{"formula": "ordered Sc0.5In0.5N", "sg": "R-3m, #166", "xc": "DFT (PBE)", "effective mass of electrons [m0]": 0.42}